First-principles data

Tl2PtCl6 (thallium hexachloroplatinate) (space group Fm-3m); hybrid DFT (HSE06); theoretical energy gap 3.03 eV